DFT results

| compound | symmetry | system | functional | result |
|---|---|---|---|---|
| Hf2IrAl5 | No. 12 | on the lattice of Ti2IrAl5 | v2-sregTM | mean density of states in a window of roughly ±0.2 eV centred on EF 0.413 states/eV per atom |
| Co2Cu3Ni3 | No. 6 | - | DFT-r2SCAN | mean density of states in a window of roughly ±0.2 eV centred on EF 0.700 states/eV per atom; spin polarization around the Fermi energy -57.52 %; highest spin moment of any atom 2.042 μB |
| V3Co2 | No. 15 | on the lattice of Mn3Co2 | DFT-HSE06 | mean density of states in a window of roughly ±0.2 eV centred on EF 0.620 states/eV per atom |
| ordered IrGe0.5Si0.5 | No. 129 | - | DFT-HSE06 | mean density of states in a window of roughly ±0.2 eV centred on EF 0.484 states/eV per atom |
| TlGa2 | No. 139 | - | DFT-PBEsol | mean density of states in a window of roughly ±0.2 eV centred on EF 0.424 states/eV per atom; Fermi-surface average of vF 12.06 10⁵ m/s; Hill-averaged shear modulus GH 5.68 GPa; Hill-averaged Young's modulus 16.37 GPa; c11 49.48 GPa; c12 46.60 GPa |
| Mn2B2Ga | No. 65 | - | BLYP | mean density of states in a window of roughly ±0.2 eV centred on EF 0.597 states/eV per atom; spin polarization around the Fermi energy 29.02 %; highest spin moment of any atom 0.362 μB |
| Tb3ZrAs4 | No. 65 | - | DFT-PBEsol | mean density of states in a window of roughly ±0.2 eV centred on EF 3.000 states/eV per atom; spin polarization around the Fermi energy -93.63 %; highest spin moment of any atom 5.879 μB |
| Nb3Cr | No. 71 | - | optB88-vdW | mean density of states in a window of roughly ±0.2 eV centred on EF 1.059 states/eV per atom; Fermi-surface average of vF 4.097 10⁵ m/s |